First-principles data

Crystal, Space group, System, Method, Remark, Result
CuAl2(101) (I4/mcm)/BeSe(110) (F-43m), -, -, r2SCAN+rVV10, this method failed a lab check: work of separation, work of separation W_sep 0.567 J m-2
SrCaSi(100) (Pnma)/MgO(100) (Fm-3m), -, -, r2SCAN+rVV10, -, work of separation W_sep 0.420 J m-2; smallest cross-interface atomic separation 2.66 Å; dipole potential step across the interface 0.575 eV
Ca3Au/amorphous Al2O3 gate stack, -, -, r2SCAN with HSE06 band edges, a learned potential made the glass; doubtful, φBp 5.11 eV
"Fm-3m CoSi2(110) on Pmc21 AlGaN2(010) [wurtzite (10-10)], fit 4", -, -, r2SCAN+rVV10, -, smallest cross-interface atomic separation 1.87 Å; dipole potential step across the interface 0.760 eV
Sc(0001)–1L antimonene interface, -, -, r2SCAN+rVV10 with HSE06 band edges, "the sheet didn't stay whole; this method failed a lab check: a barrier's change between two contacts, against spectra", φBn 1.07 eV; φBp 0.403 eV
"Au(111) (Fm-3m)/SiSe2(110) (Ibam), lattice match 4", -, -, r2SCAN+rVV10, this method failed a lab check: work of separation, work of separation W_sep 0.347 J m-2
Ta2C(01-11) (P-3m1)/La2O3(110) (Ia-3), -, -, r2SCAN+rVV10, -, smallest cross-interface atomic separation 1.95 Å; dipole potential step across the interface 3.37 eV
PbF2(111) covered by Pt(001), -, -, r2SCAN+rVV10 with HSE06 band edges, -, φBn 3.17 eV
"PrOBr(001) (P4/nmm)/Ge(100) (Fd-3m) junction, lattice match 3", -, -, r2SCAN+rVV10 with HSE06 band edges, 4f levels left out, ΔEv (PrOBr relative to Ge) -3.21 eV; ΔEc (PrOBr relative to Ge) 1.49 eV
interface of AlSb0.6875As0.3125 with GaSb on a (001) In0.875Ga0.125As substrate, -, -, HSE06 + spin-orbit coupling, -, ΔEc (GaSb relative to AlSb0.6875As0.3125) -0.173 eV; ΔEv (AlSb0.6875As0.3125 relative to GaSb) -0.636 eV; computed bandgap of AlSb0.6875As0.3125 1.47 eV; computed bandgap of GaSb 0.656 eV
"ZnSe(110) (F-43m)/CuInS2(101) (I-42d), lattice match 2", -, -, r2SCAN+rVV10, -, work of separation W_sep 0.357 J m-2; smallest cross-interface atomic separation 2.34 Å; dipole potential step across the interface -0.0251 eV
"Pb(100) (Fm-3m)/YInO3(10-10) (P63cm), lattice match 2", -, -, r2SCAN+rVV10, this method failed a lab check: work of separation, work of separation W_sep 0.817 J m-2
interface of NaSb0.25Ta0.75O3 with Sr0.5Ba0.5TiO3 on a (001) Sr0.5Pb0.5TiO3 substrate, -, -, a dielectric-dependent hybrid + spin-orbit coupling, -, ΔEv (NaSb0.25Ta0.75O3 relative to Sr0.5Ba0.5TiO3) -0.707 eV; computed bandgap of NaSb0.25Ta0.75O3 4.64 eV; computed bandgap of Sr0.5Ba0.5TiO3 3.29 eV
MoTeSe on GaTe, -, -, r2SCAN+rVV10 with HSE06 band edges, -, ΔEc (MoTeSe relative to GaTe) -0.574 eV
"P6/mmm YSi2(10-10) on P21/c La2SiO5(010), fit 2", -, -, r2SCAN+rVV10 with HSE06 band edges, this method failed a lab check: a barrier's change between two metals on one substrate, φBn 2.68 eV; φBp 3.56 eV
Pd3Sn(111) (Pm-3m)/BaS3(001) (P-421m), -, -, r2SCAN+rVV10, -, smallest cross-interface atomic separation 2.37 Å; dipole potential step across the interface -0.392 eV
Zn4CdHf, "F-43m, no. 216", spin-restricted, r2SCAN, -, computed electronic band gap 0.00 eV
Fm-3m Al(111) on R-3c ZnCO3(10-14), -, -, r2SCAN+rVV10 with HSE06 band edges, this method failed a lab check: a barrier's change between two metals on one substrate, φBn 1.76 eV; φBp 4.08 eV
Cu(111) (Fm-3m)/Te4O9(0001) (R-3), -, -, r2SCAN+rVV10, -, smallest cross-interface atomic separation 2.07 Å; dipole potential step across the interface 0.606 eV
VTc(100) (Pm-3m)/AgSbF6(100) (Ia-3), -, -, r2SCAN+rVV10, -, smallest cross-interface atomic separation 1.82 Å; dipole potential step across the interface -1.27 eV
Cu(111) (Fm-3m) contact to HfSe2(0001) (P-3m1), -, -, r2SCAN+rVV10 with HSE06 band edges, this method failed a lab check: a barrier's change between two metals on one substrate, φBn 0.154 eV; φBp 0.845 eV
La2O2S(0001) (P-3m1)/CuInSe2(101) (I-42d) junction, -, -, r2SCAN+rVV10 with HSE06 band edges, -, ΔEv (La2O2S relative to CuInSe2) -1.15 eV; ΔEc (La2O2S relative to CuInSe2) 2.19 eV
ZnF2(100) (P42/mnm)/SrS(100) (Fm-3m) junction, -, -, r2SCAN+rVV10 with HSE06 band edges, -, ΔEv (ZnF2 relative to SrS) -3.21 eV; ΔEc (ZnF2 relative to SrS) -0.470 eV
BaHCl(001) (P4/nmm)/Cu2ZnGeTe4(001) (I-4), -, -, r2SCAN+rVV10, -, work of separation W_sep 0.372 J m-2; smallest cross-interface atomic separation 2.53 Å; dipole potential step across the interface -0.411 eV
Fm-3m TiN(100) on Pbca ZnSb(001), -, -, r2SCAN+rVV10, -, smallest cross-interface atomic separation 2.06 Å; dipole potential step across the interface -1.36 eV
interface of BaTi0.75Zr0.25O3 with Pb0.5Ba0.5SnO3 on a (001) BaSnO3 substrate, -, -, a dielectric-dependent hybrid + spin-orbit coupling, -, ΔEv (BaTi0.75Zr0.25O3 relative to Pb0.5Ba0.5SnO3) 0.0807 eV; computed bandgap of BaTi0.75Zr0.25O3 3.28 eV; computed bandgap of Pb0.5Ba0.5SnO3 2.96 eV
"Mo2C(101) (Pbcn)/Ru(0001) (P63/mmc), lattice match 3", -, -, r2SCAN+rVV10, -, work of separation W_sep 4.50 J m-2; smallest cross-interface atomic separation 2.07 Å; contact potential difference -0.840 eV
ThNi2(10-11) (P6/mmm) contact to GeO2(10-10) (P3121), -, -, r2SCAN+rVV10 with HSE06 band edges, this method failed a lab check: a barrier's change between two metals on one substrate, φBn 0.384 eV; φBp 5.05 eV
C2/m MgMoO4(110) on I-42d AgGaSe2(110), -, -, r2SCAN+rVV10 with HSE06 band edges, -, ΔEv (MgMoO4 relative to AgGaSe2) -2.85 eV; ΔEc (MgMoO4 relative to AgGaSe2) 0.874 eV
interface of Ga0.875In0.125As with GaSb0.125As0.875 on a (001) GaAs substrate, -, -, HSE06 + spin-orbit coupling, -, ΔEc (GaSb0.125As0.875 relative to Ga0.875In0.125As) 0.115 eV; ΔEv (Ga0.875In0.125As relative to GaSb0.125As0.875) -0.148 eV; computed bandgap of Ga0.875In0.125As 1.09 eV; computed bandgap of GaSb0.125As0.875 1.06 eV
V3Sb(100) (Pm-3n) contact to GeS(001) (Pnma), -, -, r2SCAN+rVV10 with HSE06 band edges, this method failed a lab check: a barrier's change between two metals on one substrate, φBn 1.14 eV; φBp 0.549 eV
Au(110) (Fm-3m)/CaZn2As2(0001) (P-3m1), -, -, r2SCAN+rVV10, -, smallest cross-interface atomic separation 2.51 Å; dipole potential step across the interface 0.972 eV